{"formula": "interface between Pt3Ti and a-HfO2", "xc": "DFT-r2SCAN", "remark": "a learned potential made the glass", "work function of the parted electrode [eV]": 4.45, "unrelaxed work of separation [J/m²]": 2.20}